Compound	Space group	Case	Theory	Result
Co1 Hf2 Si2	C2/m, #12	+1.5% (001) biaxial strain	r2SCAN	density of states within about 0.2 eV of the Fermi level 0.619 states/eV per atom; mean in-plane stress, positive in tension 5.337 GPa
In2S2Te	R3m	-2.25% uniaxial strain along [0001], other dimensions held	rev-vdW-DF2	density of states within about 0.2 eV of the Fermi level 0.279 states/eV per atom; energy relative to the unstrained cell 1.847 meV/atom; uniaxial stress, positive in tension -0.997 GPa
Nb7Ni	Im-3m	on the lattice of V7Ni	WC	density of states within about 0.2 eV of the Fermi level 0.708 states/eV per atom; largest spin moment on one atom 0.000 μB
Ta5 Ti3	P4/mmm, #123	-	WC	density of states within about 0.2 eV of the Fermi level 1.925 states/eV per atom